Calculated properties

crystal; space group; case; method; density of states within about 0.4 eV of the Fermi level [states/eV per atom]
Ag3Zn4Al4; P-1; neutral Zn-on-Al antisite (next to 4 Ag, 3 Al and 5 Zn), 33-atom cell; PBEsol; 0.308
CaPtPdGa2; I-4m2, #119; -; WC; 0.489
A15 trichromium silicide; -; -; HSEsol; 0.487
Pt2NiAl3; R3m, #160; neutral Al self-interstitial (Al_i), 24-atom cell; HSE06; 0.294
Ca3CuIn3Si2; P31m; -; OFR2; 0.261
TaNb5V2C4; Pm, #6; neutral Ta-on-Nb antisite defect (Ta_Nb) (site 1 of 5), 24-atom cell; PBEsol; 0.476
Ca2BiAs; P4/mmm, #123; -; r2SCAN+SOC; 0.446
K2HfTaO6; Fm-3m; Cs substituting for K, 1 in 8; TM; 0.514